CuPtO<sub>2</sub>(110) in Pmna; r2SCAN+rVV10; surface energy: 1.79 J/m²
Li<sub>3</sub>Nd<sub>2</sub>(BO<sub>3</sub>)<sub>3</sub>(100) in P2<sub>1</sub>/c; r2SCAN+rVV10; surface energy: 1.07 J/m²
Fe3Pt in Pm-3n, (110) surface; r²SCAN; surface energy: 2.28 J/m²
Ti<sub>6</sub>NbN<sub>7</sub>(3-2-12) in R-3; r²SCAN; surface energy: 1.45 J/m²
ScZr<sub>2</sub>Rh<sub>2</sub>PtIn<sub>3</sub>(131) in Amm2; LDA; surface energy: 1.54 J/m²
MgCo<sub>6</sub>Si<sub>6</sub>(11-21) in P6/mmm, non-spin-polarized; r²SCAN; surface energy: 2.10 J/m²
Bi8TiF6 in P21/m, (11-1) surface; r²SCAN; surface energy: 0.12 J/m²
cubic Th3P4-type Ti<sub>3</sub>N<sub>4</sub>(321); r²SCAN; surface energy: 1.57 J/m²
NiPtS2 in P42/m, (111) surface, no spin; r²SCAN; surface energy: 0.99 J/m²
Ti4CN3 in Pm-3m, (100) surface; r²SCAN; surface energy: 1.52 J/m²
Na2InAlSn4 in C2, (010) surface; r²SCAN (remark: may be polar); surface energy: 0.61 J/m²
Mg<sub>4</sub>CdS<sub>5</sub>(100) in I-4m2; r²SCAN; surface energy: 0.63 J/m²